{"formula": "YIrInGa4", "sg": "P4/mmm", "xc": "DFT (LDA)", "near-Fermi-level density of states (DOS, window half-width ≈ 0.2 eV) [states/eV per atom]": 0.286}
{"formula": "barium lanthanum tantalum selenide Ba2LaTaSe6", "sg": "R-3", "xc": "TPSSh", "calculated lowest direct bandgap [eV]": 1.372}
{"formula": "NiO (nickelous oxide)", "sg": "R-3m", "xc": "r²SCAN+SOC", "magnetization M [μ_B/atom]": 0.00}
{"formula": "B2AsSb", "sg": "P-4m2", "xc": "DFT-r2SCAN", "Debye temperature from elastic constants [K]": 566.8}
{"formula": "Cd-La-Y compound Cd4LaY", "sg": "F-43m", "xc": "PET-MAD-S 1.6 (machine-learned potential)", "average volume per atom [A^3/atom]": 24.7}
{"formula": "lutetium indium tin oxide Lu2InSn3O6", "sg": "C2/m", "case": "-1% biaxial strain parallel to (010)", "xc": "SevenNet-l3i5 (machine-learned potential)", "remark": "without LO-TO splitting", "highest Γ-point phonon frequency [cm^-1]": 486}
{"formula": "GaAl5N5P", "sg": "R3", "xc": "DFT-r2SCAN", "bulk elastic modulus [GPa]": 174}
{"formula": "Al2PSb", "sg": "I-42d", "xc": "DFT-HSE06", "calculated lowest direct bandgap [eV]": 1.810}